La2Al2Ge3 (R-3m) was studied in r2SCAN, where its net spin moment equals 0.00 μB per atom.
Within r2SCAN, Sc12Ni6In (Im-3) (remark: the magnetic order is undecided) is found to have a net spin moment of 0.12 μB per atom.
As2Mg2Sr (#164) was studied in r2SCAN+rVV10, where its net spin moment equals 0.00 μB per atom.
Within r2SCAN, Fe13Ir3 (#123) is found to have a net spin moment of 2.42 μB per atom.
CaLaMgO6Sb (#7) was studied in r2SCANh, where its net spin moment equals 0.00 μB per atom.
Ag2BaGeS4 (#152) was studied in r2SCAN, where its net spin moment equals 0.00 μB per atom.
Within r2SCAN0, Ba3GeO5 (#140) is found to have a net spin moment of 0.00 μB per atom.
NiO10Te2V2 (#2) was studied in r2SCAN+U, where its net spin moment equals 0.00 μB per atom.
BBaLiO3 (#14) was studied in r2SCAN, where its net spin moment equals 0.00 μB per atom.
Al6B2FeMgO18Si2 (#26) was studied in r2SCAN+U, where its net spin moment equals 0.00 μB per atom.
Within r2SCAN, B5Ca3La3O15 (#186) is found to have a net spin moment of 0.00 μB per atom.
Within r2SCAN, ordered Ag2Te0.5Se2.5 (#87) is found to have a net spin moment of 0.00 μB per atom.
Within B3LYP, AlCuHg2S4 (#82) is found to have a net spin moment of 0.00 μB per atom.
Within r2SCAN+U+rVV10, Br7Mo3Rb (#9) is found to have a net spin moment of 0.00 μB per atom.
Within r2SCAN, Ti3C (Immm) is found to have a net spin moment of 0.00 μB per atom.
Within r2SCANh, As3BIn2O12 (#176) is found to have a net spin moment of 0.00 μB per atom.